First-principles data

Task: estimate the HSE06 result for VFeO3 [R32].
Answer: volume 10.1 Å³/atom

Task: estimate the r2SCAN+rVV10 result for the (130) surface of FrNdCdPo3 [Cmcm].
Answer: γ_surf 0.35 J m⁻²

Q: What does r2SCAN+DMFT at 600 K with a fixed double counting give for Rh5Co3 [Amm2] (double counting: fixed, bands: r2scan, kelvin: 600)?
A: The magnetic-ion share of the DMFT DOS at the gap edge where that share is smaller (0 if gapless or if a wide band sets the gap) is 0.00 %.

Task: estimate the r2SCAN result for NbMg3O5 [C2/m].
Answer: ρ 4.32 g/cm³, decomposition energy ΔEd (compound minus competing phases) 54 meV atom⁻¹ and cohesive energy 5.75 eV/atom

Task: estimate the r2SCAN+U result for CrFeBa2O5 [P-62m].
Answer: total magnetic moment per atom 0.00 μB/atom

Q: What does r2SCAN+rVV10 give for BeSi2Sb2 [P1]?
A: The volume is 23.4 Å³/atom.

Task: estimate the r2SCAN+DMFT at 600 K with U = 3 eV and a fixed double counting result for Pd3Ni2 [P-3m1] (u: 3.0, double counting: fixed, bands: r2scan, kelvin: 600).
Answer: magnetic-ion share of the DMFT DOS at the gap edge where that share is smaller (0 if gapless or if a wide band sets the gap) 0.00 %

Q: What does a learned potential, on a structure that the potential relaxed and DFT didn't give for Mg2BCO5NH2 [Ama2]?
A: The MLIP-relaxed volume (no DFT relaxation) is 13.04 Å³/atom, the MLIP formation energy (MLIP-relaxed structure, no DFT relaxation) is -1.983 eV/atom and the energy relative to competing phases from a machine-learning potential, on a geometry optimized with the potential but not with DFT is 80 meV atom⁻¹.

Q: What does r2SCAN give for Y2Ba2S5 [C2/m]?
A: The ρ is 4.01 g/cm³ and the cohesive energy is 5.39 eV/atom.

Task: estimate the HSE06 result for Al2ScN3 [Cmc21].
Answer: ΔEf -1.58 eV/atom

Task: estimate the r2SCAN result for Ti2VCN2 [Immm].
Answer: ρ 5.45 g/cm³, decomposition energy ΔEd (compound minus competing phases) 47 meV atom⁻¹, cohesive energy 6.66 eV/atom and total DOS at the Fermi energy 0.23 per eV per atom

Q: What does r2SCAN+rVV10 give for SnMgSb2 [I-42d]?
A: The ρ is 4.67 g/cm³, the decomposition energy ΔEd (compound minus competing phases) is 21 meV atom⁻¹ and the cohesive energy is 2.89 eV/atom.

Task: estimate the r2SCAN result for WCu4O5 [P-42m].
Answer: total magnetic moment per atom 0.00 μB/atom

Q: What does r2SCAN+U+rVV10 give for Co2ZrNbF12 [R-3] (remark: the magnetic order is undecided)?
A: The maximum magnetic moment on an individual atom is 2.63 μ_B, the saturation magnetization is 0.00 T and the energy gain of the FM state over the most stable alternative spin configuration is 0.0 meV per magnetic atom.

Q: What does r2SCAN give for ZrSc2PtO6 [Cm]?
A: The ΔEf is -3.09 eV/atom.

Q: What does r2SCAN+U give for CoBiBa2O5 [P21]?
A: The ΔEf is -2.09 eV/atom.

Task: estimate the r2SCAN result for Mn2Ti4C [Fd-3m].
Answer: ΔEf -0.34 eV/atom

Task: estimate the r2SCAN+U result for UCr2O6 [P42/mnm].
Answer: maximum magnetic moment on an individual atom 2.42 μ_B, saturation magnetization 0.68 T and energy gain of the FM state over the most stable alternative spin configuration 5 meV per magnetic atom

Task: estimate the r2SCAN+rVV10 result for AgMg3Sb3 [P4/nmm].
Answer: ρ 5.16 g/cm³, decomposition energy ΔEd (compound minus competing phases) 159 meV atom⁻¹, cohesive energy 2.62 eV/atom and total DOS at the Fermi energy 0.28 per eV per atom

Q: What does r2SCAN give for BeFe3Ti3Si2 [P-62m]?
A: The total magnetic moment per atom is 0.00 μB/atom.

Q: What does r2SCAN+rVV10 give for InHfPSe6 [P6322]?
A: The ΔEf is -0.56 eV/atom.

Q: What does r2SCAN+rVV10 give for CoNiMgCuSe4 [P63/mmc]?
A: The volume is 18.9 Å³/atom.

Q: What does r2SCAN+rVV10 give for TaBaNS2 [P4mm]?
A: The volume is 20.5 Å³/atom.

Task: estimate the r2SCAN+DMFT at 600 K with a fixed double counting result for L21 GaVNi2 (double counting: fixed, bands: r2scan, kelvin: 600).
Answer: magnetic-ion share of the DMFT DOS at the gap edge where that share is smaller (0 if gapless or if a wide band sets the gap) 0.00 %